DFT results

r²SCAN ΔSCF on r²SCAN+rVV10 geometries gives a surface Co atom (bonded to 12 Co; 2.0 Å below the surface's top heavy atom; one of 16 alike) of Co(0001) fully covered with fcc-site H (remark: its calibration, in a metal, may not carry over; about the mean of a spin-split line) a BE(Co 2p3/2) relative to the Fermi edge with single-line experimental calibration of 778.41 eV.
r²SCAN ΔSCF on r²SCAN+rVV10 geometries predicts that a surface Co atom (bonded to 7 Si, and to Si of the adsorbate; 0.4 Å below the adsorbate-free surface's top heavy atom) beside intact adsorbed SiH2(NMe2)2 on clean Si-Co-Si trilayer-terminated CoSi2(111) (surface concentration Γ = 0.91 nm⁻²) (remark: its lab check passed, but had no case like this; partly dissociated, with a bond stretched by over 18%; its calibration, in a metal, may not carry over) has a BE(Co 2p3/2) relative to the Fermi edge with single-line experimental calibration of 778.65 eV.